We ran PBE on Mo Σ5(310) GB + 2B and found that its γGB is -1.88 J/m2, its grain boundary embrittling potency is -0.867 eV per solute and its excess free volume per unit boundary area is 0.477 Å.